First-principles data

appearance of F⁺ from gaseous CF₂Br under electron impact (co-products: CFBr + 2 e⁻) by B2GP-PLYP-D3(BJ)//ωB97X-D3(BJ) (remark: not checked against measurements) → thermochemical threshold energy at 0 K 21.42 eV
non-crystalline InGaZnO₄ formed by cooling at 270 kelvin per picosecond, Zn atom (bonded to 3 O; 2.67 Å from the defect) at interstitial H (charge -1; as a hydroxyl; nearest metals Ga at 2.6 Å, Zn at 2.6 Å, Ga at 2.7 Å, Zn at 2.7 Å and In at 3.0 Å) by HSE06 on r2SCAN geometries (remark: such values missed their lab check; a learned potential made the glass; it may ionize in a larger cell; metals trap two of the electrons, and in HSE06 such forms are almost never as stable as charge +1; includes a lasting rearrangement of the glass) → quadrupole coupling C_Q of ⁶⁷Zn 35.7 MHz
interstitial H near SiO₂ on the (0001) and (000-1) faces of 4H-SiC, 1.6 Å into the amorphous SiO2 from interface 1, the Si face, (0001), of 4H-SiC against SiO2, bonded to 1 O at charge +1, bonded to 1 Si at charge -1 by DFT-r2SCAN (remark: one site in one model; its depth differs with its charge; the same calculation in HSE06 missed its lab check) → transition level above valence band of 4H-SiC (+1/-1) 2.05 eV
wurtzite GaN (P63mc), interstitial Ni, net spin 1 μB at charge +1 and 0 μB at charge 0 by HISS (remark: from an extrapolated curve; such barriers missed their lab check, and real ones can be far lower) → classical capture barrier from the configuration-coordinate curves (electron capture at charge +1) 0.06 eV, classical capture barrier from the configuration-coordinate curves (hole capture at charge 0) 2.15 eV
*MoF₆ → *MoF₅ + *F on NH*-precovered Mo(110), 5.3 NH* nm⁻², surface cell area 1.12 nm² by r2SCAN+rVV10//rev-vdW-DF2 (remark: the same calculation in rev-vdW-DF2 missed its lab check on clean surfaces' barriers; the layer rearranges into a higher form than its reference, and a lower one may exist; any barrier to entering the layer is left out; DFT didn't follow the whole path; the saddle is mainly another motion than the bond's breaking) → energy of the transition state relative to the gas-phase reactant -3.33 eV
loss of one O atom from adsorbed OSiO to the Ir(211) surface, leaving SiO* and O* by rev-vdW-DF2 (remark: not checked against measurements) → reaction energy (each species adsorbed separately) -0.17 eV
4H-SiC, Si-site Fe, 4H polytype, charge -1, spin 5/2, on the hexagonal site of Si, about C3v symmetry, nucleus: Si with 4 C at 1.84 to 1.90 Å, 3.08 Å from the atom with the most spin, mean of 6 alike by DFT-HSE06 → net spin on the atom (in its Voronoi cell) 0.021 electrons, net s spin on the atom (in its PAW sphere) 0.002 electrons, net p spin on the atom (in its PAW sphere) 0.004 electrons, net d spin on the atom (in its PAW sphere) 0.006 electrons
HF-mediated Si–N bond scission in the SiCN model cluster Si(OH)₃-NHCH₃ in water, extra explicit waters: 3, etchant: 1 M, mechanism: associative by LC-ωPBE-D3(BJ)/SMD//B3LYP-D4 (remark: this method missed its lab check; ωB97M-V's Si-N barriers are far below those from measured etch rates) → Gibbs energy barrier at 25 °C (largest rise from the reactants or any minimum reached first) 27.4 kJ/mol, log10 of the Eyring rate per bond in s⁻¹ (25 °C, 1 mol/L of etchant) 8.0